First-principles data

Compound  Symmetry  Theory  Volume [A^3/atom]
Ge3Sn2SeTe4  No. 107  PBE0-1/3+SOC  28.6